Calculated properties

DFT (PBEsol) gives a (100) slab of MoNi2Si2 (space group P4/mbm) (10.1 Å film) a density of states within about 0.2 eV of the Fermi level of 0.636 states/eV per atom.

r2SCAN+SOC gives the (101) surface of Y3Ge2 (space group P4/mbm) (3.7 Å film) (remark: doubtful: it includes the strain energy of another functional's geometry) a surface energy of 1.4 J/m².

HSE06 hybrid DFT gives AuSn4Sb3 (space group Pmn21) (remark: doubtful: it includes the strain energy of another functional's geometry) an energy of formation of 0.0 eV per atom.

DFT (PBEsol) gives a (10-10)-oriented slab of Zr6CuAs2 (about 13 Å thick (on the ordered crystal's own axes), with Ti for the outermost Zr) a calculated band gap of 0.0 eV.

DFT (PBEsol) predicts that Sc4AgIn2Ga (space group R-3m) has a density of states within about 0.2 eV of the Fermi level of 0.918 states/eV per atom, a shear modulus (Hill average) of 28.09 GPa, a Young's modulus (Hill average) of 75.58 GPa, an elastic constant C11 of 143.4 GPa, an elastic constant C12 of 58.86 GPa and an elastic constant C13 of 41.81 GPa.

SOGGA gives a neutral hydrogen interstitial in Mg3HfNi4 (space group P4/mmm) (32-atom cell) a density of states within about 0.4 eV of the Fermi level of 0.584 states/eV per atom.

HSE06 hybrid DFT gives Zr2TaGe6 (space group C222) a density of states within about 0.2 eV of the Fermi level of 0.240 states/eV per atom.

DFT (PBEsol) predicts that Zn2ZrSn3O10 (space group Cm) has a shear modulus (Hill average) of 51.56 GPa, a Young's modulus (Hill average) of 138.8 GPa, a highest zone-centre vibration of the computed cell of 710.7 cm⁻¹, a Poisson's ratio (Hill average) of 0.345, a longitudinal speed of sound in a polycrystal of 6.144 km/s and a transverse speed of sound in a polycrystal of 2.986 km/s.

HSE06 hybrid DFT gives a neutral vacancy on the ruthenium sublattice in RuPtO4 (space group I4_1md) (24-atom cell) a density of states within about 0.4 eV of the Fermi level of 0.197 states/eV per atom.

r2SCAN meta-GGA gives a substitutional lead impurity at the silver site in Ag2MnSnS4 (space group I-42m) (1 in 8) a substitution energy of 0.6 eV.

BEEF-vdW predicts that a two-dimensional crystal of Hf3VS4Se4 (space group Pm) (1 layer) has a work function of 6.0 eV.

HISS gives a (001) slab of FePt2 (space group I4_1/amd) (11.5 Å film) a calculated band gap of 0.0 eV.

r2SCAN-L gives the neutral indium self-interstitial in MgAu6In (space group P-6m2) (24-atom cell, from the pure elements) (remark: doubtful: it includes the strain energy of another functional's geometry) a defect formation energy of 2.4 eV.

r2SCAN meta-GGA predicts that Fe2Al3Si (space group Fd-3m) has an energy of formation of -0.3 eV per atom.

DFT-LDA predicts that B4PAsSb2 (space group Pmm2) has a calculated widest gap near the Fermi level of 0.250 eV and a calculated gap between filled and empty levels of 0.250 eV.

r2SCAN meta-GGA predicts that Sn substituting for As (site 2 of 2) in In4As3Sb (space group Pmm2) (1 in 12) has a substitution energy of 1.4 eV.

SevenNet-l3i5 (machine-learned potential) gives a substitutional cobalt impurity at the chromium site in Cu3Au-type CrPt3 (1 in 8) a substitution energy of 0.6 eV.

DFT (PBEsol) predicts that Ba2UMnS6 (space group Fm-3m) (remark: doubtful) has a largest spin moment on one atom of 3.639 μB.

r2SCAN+SOC gives a substitutional bismuth impurity at the niobium site in NbB2 (space group P-3m1) (1 in 18) a substitution energy of 9.1 eV.

r2SCAN+rVV10 predicts that a (110) slab of BaCuMnSe3 (space group Cmcm) (7.6 Å film) has a density of states within about 0.2 eV of the Fermi level of 0.293 states/eV per atom, a spin polarisation near the Fermi level of 98.58 % and a largest spin moment on one atom of 4.182 μB.

DFT (PBEsol) predicts that a (11-20) slab of Hf2TaC2N (space group P3m1) (6.4 Å film) has a calculated band gap of 0.0 eV.

MS0 gives a (010)-oriented slab of AgIn5 (about 13 Å thick) (remark: doubtful) a density of states within about 0.2 eV of the Fermi level of 0.411 states/eV per atom.

PET-OMat-S (machine-learned potential) predicts that Cd substituting for Zn in Zn2Ti3O8 (space group C2/m) (1 in 4) has a substitution energy of 0.8 eV.

HSE06+D3(BJ) gives a neutral vacancy on the selenium sublattice (site 2 of 5) in Hf4SnSe10 (space group C2/m) (30-atom cell, from the pure elements) (remark: doubtful: it includes the strain energy of another functional's geometry) a defect formation energy of 2.9 eV.